| Compound | Symmetry | Method | Mean electron effective mass [electron masses] |
|---|---|---|---|
| Ba$_{8}$HfZrO$_{12}$ | R$\bar{3}$ | PBEsol | 5.91 |